crystal	case	functional	remark	result
unsupported 6-cation-layer (010) slab cleaved from ferroelectric o-HfO$_2$ (Pca21)	polar axis along c, under +1.5% biaxial strain, clean surfaces	HSE06 on r2SCAN+rVV10 geometries	not checked against measurements	energy of the equally strained crystal that it was cut from relative to the bulk monoclinic (P21/c) phase without strain 88.9 meV per cation
interstitial O in amorphous In-Ga-Zn oxide (In:Ga:Zn = 3:1:2)	at a site where it rests at charge 0 as a peroxide ion, with O bonded to Ga at 1.95 Å, Zn at 2.38 Å, and O bonded to Zn at 1.98 Å, In at 2.40 Å, In at 2.50 Å	r²SCAN	a learned potential made the glass; not checked against measurements, and a related check on crystals missed; one site in one model; includes a lasting rearrangement of the glass	transition level above valence band (0/-2) 0.63 eV